{"compound": "HfTeSe4", "space_group": "C2/m", "system": "sheet, 3 layers", "method": "r²SCAN+D3(BJ)", "mean distance to the nearest neighbour [Å]": 2.701, "height between the outermost atoms [Å]": 15.51, "mean spacing of the layers [Å]": 6.158}
{"compound": "Sn₂Ti₂ZrS₁₀", "space_group": "C2/m", "system": "nanosheet, layer count 2", "method": "r²SCAN+D3(BJ)", "mean distance to the nearest neighbour [Å]": 2.462, "height between the outermost atoms [Å]": 8.913, "mean spacing of the layers [Å]": 5.880}